Formula, Space group, System, Method, Remark, γ_surf [J m⁻²]
ilmenite-type LiNbO3, R-3, "(10-11) surface, 13.0 Å film", rev-vdW-DF2, doubtful: it includes the strain energy of another functional's geometry, 0.94
cubic SrB6, No. 221, "(311) face, d_slab = 6.3 Å", PET-OMAD-S (machine-learned potential), -, 2.30